Calculated properties

When monoclinic B3NPAs(010) surface [Cm] (8.9 Å film) is calculated with r2SCAN+D4, the calculated band gap is 1.42 eV.
When monoclinic ordered Cd0.125Hg0.125Zn0.75Te0.375Se0.625 [Cm] is calculated with HSE06, the calculated band gap is 1.18 eV.
We ran HSE06 on tetragonal Sr2CuFeO3S(100) surface [P4/nmm] (5.8 Å film) (remark: doubtful: a reported test of magnetic order or of stability may not show what is said of it) and found that its calculated band gap is 0.82 eV.
When the (010) surface of CuHgO2 [C2/m] (9.0 Å film) is calculated with PBEsol (remark: doubtful: the gap is so narrow that the bands may be crossed or inverted), the calculated band gap is 0.10 eV.
When orthorhombic Zr2CrN3 [Immm] is calculated with optPBE-vdW, the calculated band gap is 0.00 eV.
We ran HSE06 on Pt16BiSb [C2/m] and found that its calculated band gap is 0.00 eV.
We ran rMS-RPBEl on Ag4AuSnBi2 [P-4m2] and found that its calculated band gap is 0.00 eV.
We ran HISS+SOC on a two-dimensional crystal of monoclinic Sb2Te5 [C2/m] (1 layer) and found that its calculated band gap is 1.39 eV.
When monoclinic Sb5Se5S2(100) surface [C2/m] (6.6 Å film) is calculated with HSE06, the calculated band gap is 0.00 eV.
We ran PBEsol on orthorhombic Ag3SF2 [Immm] and found that its calculated band gap is 0.00 eV.
We ran PBEsol on tetragonal Sc4Zr5(110) surface [I4/mmm] (6.7 Å film) and found that its calculated band gap is 0.00 eV.
We ran HSE06 on rhombohedral Na4CdAs2(11-20) surface [R-3m] (12.8 Å film) and found that its calculated band gap is 0.88 eV.